[DFT (r2SCAN)] tetragonal La1 Ru3 Ta6 (space group P4/mmm, tetragonal): volume per atom = 17.9 Å³ per atom
[r2SCAN+rVV10] rhombohedral In2 Se32 Sm15 Tl15 (space group R-3m, rhombohedral), no spin: volume per atom = 29.6 Å³ per atom
[DFT (r2SCAN)] orthorhombic Ca1 Ni1 Si2 (space group Cmcm, orthorhombic): volume per atom = 16.7 Å³ per atom
[DFT-PBE] orthorhombic Au2 Cs1 Ge2 (space group Cmcm, orthorhombic): volume per atom = 29.7 Å³ per atom
[DFT (r2SCAN)] rhombohedral Nd3 O14 Sc1 Ti4 (space group R-3m, rhombohedral): volume per atom = 12.1 Å³ per atom
[DFT (r2SCAN)] hexagonal Pr5 Pt3 (space group P63/mcm, hexagonal): volume per atom = 27.0 Å³ per atom
[r2SCAN+rVV10] rhombohedral As2 Sn2 Tl1 (space group R-3m, rhombohedral): volume per atom = 26.6 Å³ per atom
[DFT (r2SCAN)] monoclinic Ho2 Ni2 Sm1 (space group C2/m, monoclinic): volume per atom = 22.4 Å³ per atom
[DFT (r2SCAN)] orthorhombic F6 La1 Pb1 Tl1 (space group Imm2, orthorhombic): volume per atom = 18.0 Å³ per atom
[DFT (r2SCAN)] tetragonal Au1 N4 Zr6 (space group I4/mmm, tetragonal): volume per atom = 14.5 Å³ per atom
[DFT (r2SCAN)] trigonal Eu1 Ga1 Ge1 H1 (space group P3m1, trigonal): volume per atom = 18.0 Å³ per atom
[r2SCAN+rVV10] ThTe3 (space group P21/m): volume per atom = 35.7 Å³ per atom